Calculated properties

The (001) surface of Ca3SiO (Pnma) was studied in r2SCAN, where its E_surf equals 0.8 J/m2.
The (001) surface of Dy4Mg7Ge6 (C2/m) was studied in r2SCAN, where its E_surf equals 1.0 J/m2.
Mg2Cd14TeS15(100) surface (P4/mmm, tetragonal) was studied in r2SCAN, where its E_surf equals 0.5 J/m2.
Zr3SbO8(21-1) surface (P1, triclinic) was studied in r2SCAN, where its E_surf equals 0.9 J/m2.
Within r²SCAN+rVV10, the (001) facet of sodium niobium sulfide (NaNbS6) (Cc, monoclinic) (remark: may be polar) is found to have an E_surf of 0.6 J/m2.
The (0001) facet of Ca4Al6O12(O2) (R3m, rhombohedral) was studied in r2SCAN (remark: may be polar), where its E_surf equals 1.6 J/m2.
Li7Zn4InSi4S16(11-1) surface (P2, monoclinic) was studied in r2SCAN (remark: perhaps lowered by a distortion), where its E_surf equals 0.3 J/m2.
Within r2SCAN, the (101) facet of hafnium oxide (HfO2) (Pbca, orthorhombic) is found to have an E_surf of 1.6 J/m2.
Within r2SCAN, the (001) facet of barium copper thorium sulfide (BaCu2ThS4) (C2/m, monoclinic) (remark: may be polar) is found to have an E_surf of 1.0 J/m2.
The (001) facet of Hf-Zr compound HfZr2 (Cmcm, orthorhombic) was studied in r2SCAN, where its E_surf equals 1.8 J/m2.
Within r²SCAN+rVV10, the (001) surface of Ni12GaTe20Cl3 (C2/m) (no spin) is found to have an E_surf of 0.1 J/m2.
Within r2SCAN, the (011) surface of NaGdPd14S16 (C2) is found to have an E_surf of 0.8 J/m2.
The (10-11) surface of Ti3WC4 (P63/mmc) was studied in r2SCAN, where its E_surf equals 3.0 J/m2.
The (131) surface of TiIr (Cmcm) was studied in r2SCAN, where its E_surf equals 2.2 J/m2.
Within r2SCAN, the (021) surface of LiBiO3 (Pccn) (remark: may be polar) is found to have an E_surf of 1.1 J/m2.
Within r2SCAN, the (210) facet of yttrium osmium germanide (Y5Os4Ge10) (P4/mbm, tetragonal) is found to have an E_surf of 1.5 J/m2.
Within r²SCAN+rVV10, Tl2CS3(31-2) surface (C2/c, monoclinic) is found to have an E_surf of 0.3 J/m2.
CsSrRu2Rh2As4(001) surface (P-4m2, tetragonal) was studied in r2SCAN, where its E_surf equals 0.3 J/m2.
Within r2SCAN, Ba16W7ReO39N(100) surface (Cm, monoclinic) is found to have an E_surf of 0.6 J/m2.
GeO2(110) surface (Pbcn, orthorhombic) was studied in r2SCAN, where its E_surf equals 1.2 J/m2.
The (20-1) facet of titanium ruthenium tin silicide (Ti5Ru10Sn2Si3) (C2/m, monoclinic) was studied in r²SCAN+rVV10, where its E_surf equals 2.8 J/m2.
famatinite Cu3SbS4(112) surface was studied in r²SCAN+rVV10, where its E_surf equals 0.5 J/m2.
Within r2SCAN, the (111) surface of Ca9Lu2O12 (C2/m) (remark: may be polar) is found to have an E_surf of 1.2 J/m2.
Within r2SCAN, the (0001) facet of scandium molybdenum nitride (Sc3Mo8N16) (P63/mmc, hexagonal) is found to have an E_surf of 1.8 J/m2.